Computed values

* (101) surface of α-cristobalite SiO$_{2}$ with 4.9 Q³ silanols/nm², band of the O-H stretch of weakly hydrogen-bonded OH bonded to Si (the lower in wavenumber of 2 such; one mode per cell) at the reacting site before the step O-H* + SiH2I2 → O-SiH2I* + HI, A$_{cell}$ = 1.6 nm²: DFT (PBEsol) (remark: not checked against measurements) infrared intensity (per cell, field normal to the surface) 15 km/mol